compound; space group; method; polycrystalline longitudinal elastic wave velocity v_l [km s⁻¹]; speed of sound (shear waves, polycrystal) [km s⁻¹]; Debye temperature Θ_D from the average sound velocity [K]
LaZn2AlGe; Imm2; DFT (PBEsol); 4.711; 2.643; 327.9
LaYV2O8; I-4; DFT (PBEsol); 6.491; 3.240; 467.6
Ti4AlAg3; I4/mmm, tetragonal; DFT (PBEsol); 5.108; 2.424; 320.9
zincblende magnesium selenide; -; PET-OMAD-S (machine-learned potential); 4.245; 1.846; 209.1
CoRh3Si8; P422, tetragonal; DFT (PBEsol); 7.000; 3.614; 507.2
Mg4ZnS2Te2Se; Cm, monoclinic; DFT (PBEsol); 4.452; 2.153; 242.3
Ti3GaB; Pm-3m; HSE06 hybrid DFT; 7.740; 4.794; 638.1
LaRu; Pm-3m, cubic; PET-OMAD-S (machine-learned potential); 3.361; 0.730; 89.82
half-Heusler HfPtPb; F-43m, cubic; PET-OMat-S (machine-learned potential); 3.720; 1.967; 231.5
Cu3In2GaTe6; Cm, monoclinic; r2SCAN meta-GGA; 3.573; 1.848; 199.7
HgY; Pm-3m, cubic; PET-OMAD-S (machine-learned potential); 3.241; 1.651; 189.5
Zr2VCr; R-3m, rhombohedral; DFT (PBEsol); 4.780; 2.277; 295.1
BeZn3Te3S; Cm, monoclinic; DFT (PBEsol); 4.277; 2.361; 271.8
TaPtCu4; F-43m, cubic; PET-OMat-S (machine-learned potential); 4.652; 2.448; 345.9
ZrV5; Cmmm, orthorhombic; DFT (PBEsol); 5.293; 1.730; 240.9
Cd3SbBrCl2; Pm, monoclinic; DFT (PBEsol); 2.241; 1.205; 124.8
CuInPd; P21/m, monoclinic; DFT (PBEsol); 4.453; 2.117; 285.7
Ti2Cr3Mo; R-3m, rhombohedral; DFT (PBEsol); 6.666; 3.252; 452.9
RhCu3Ag; Cm, monoclinic; DFT (PBEsol); 4.806; 2.174; 310.9
Na2Li2Zn2Se3S; Cm, monoclinic; r2SCAN meta-GGA; 4.261; 2.449; 297.5
Be3CdSe2Te2; C2; DFT (PBEsol); 4.505; 2.524; 299.2
CuPt3Al8; Pm-3m, cubic; MACE-MPA-0 (machine-learned potential); 4.906; 2.429; 315.3
LaY3C8; Immm, orthorhombic; HSE06 hybrid DFT; 6.052; 3.107; 423.5
MgAl2Se2S2; P2, monoclinic; DFT (PBEsol); 4.840; 2.583; 301.6
TaNb6Au; Pm-3, cubic; MACE-MPA-0 (machine-learned potential); 4.810; 2.353; 298.9
NaLi3Be2S4; Cm, monoclinic; DFT (PBEsol); 5.409; 2.331; 315.0
Ta2HfAsP2; Amm2, orthorhombic; DFT (PBEsol); 5.408; 3.132; 404.8
MnCr2Te4; P-1, triclinic; DFT (PBEsol); 3.473; 1.966; 229.7
ScPdCuNi3; R3m, rhombohedral; DFT (PBEsol); 5.795; 3.087; 441.3
Ta3W5; Im-3m, cubic; EAM (force field); 4.754; 2.516; 328.8
Ta3Nb2Mo; Cmmm, orthorhombic; DFT (PBEsol); 4.609; 2.040; 265.8
YIn2Sc3O6; C2/m, monoclinic; DFT (PBEsol); 6.067; 3.047; 407.2